DFT results

rVV10 run on VTaMoMn (space group P42/mmc) finished: DOS near EF (about ±0.2 eV) = 0.688 states/eV per atom
HISS run on Mo4N3 (space group C2/m) finished: DOS near EF (about ±0.2 eV) = 0.152 states/eV per atom
r2SCAN meta-GGA run on B2 MnPd (space group Pm-3m), +2.4% biaxial strain in the (001) plane, other dimensions held (remark: not the ground state) finished: DOS near EF (about ±0.2 eV) = 0.480 states/eV per atom, average vF = 5.689 10⁵ m/s, spin polarization around the Fermi energy = -39.87 %, max. atomic spin moment ms = 4.308 μB, orbital contribution to the magnetic moment of the most magnetic element = 0.000 μB, mean in-plane normal stress in the tension-positive convention = 5.003 GPa [measured: unstrained MnPd (P4/mmm): ordered moment = 4.4 μB (for Mn, neutron diffraction)]
DFT-LDA run on Ca6Cd2N (space group Fm-3m) (remark: doubtful) finished: DOS near EF (about ±0.2 eV) = 0.861 states/eV per atom
r2SCAN meta-GGA run on Fe5Co3NiPd (space group Cm) finished: DOS near EF (about ±0.2 eV) = 0.594 states/eV per atom, spin polarization around the Fermi energy = -58.35 %, max. atomic spin moment ms = 3.050 μB
DFT (PBEsol) run on Sc3Ru2Ga (space group P4/mmm), (001) biaxial strain, ε = +2% finished: DOS near EF (about ±0.2 eV) = 0.496 states/eV per atom, strain energy per atom = 8.538 meV/atom, mean in-plane normal stress in the tension-positive convention = 3.793 GPa
DFT (PBEsol) run on Cr8Al (space group I4/mmm), under uniaxial strain of -1% in the [001] direction finished: DOS near EF (about ±0.2 eV) = 0.704 states/eV per atom, strain energy per atom = 1.537 meV/atom, tension-positive uniaxial stress = -4.318 GPa
DFT (PBEsol) run on Co2Pd6Ni (space group Fmmm) finished: DOS near EF (about ±0.2 eV) = 1.043 states/eV per atom, spin polarization around the Fermi energy = -65.67 %, max. atomic spin moment ms = 2.024 μB
DFT (PBEsol) run on LaCoZn3 (space group Pm-3m), 5 GPa finished: DOS near EF (about ±0.2 eV) = 0.765 states/eV per atom, max. atomic spin moment ms = 0.001 μB
HSE06 hybrid DFT run on Mo3GeSi5 (space group I4mm) finished: DOS near EF (about ±0.2 eV) = 0.046 states/eV per atom
HSE06 hybrid DFT run on Sc2TiN3 (space group P-3m1), on the lattice of Sc2HfN3 finished: DOS near EF (about ±0.2 eV) = 0.185 states/eV per atom
WC run on NbLi7 (space group Fm-3m) (remark: doubtful: a missing or small moment may come from starting with too little spin, or none) finished: DOS near EF (about ±0.2 eV) = 1.590 states/eV per atom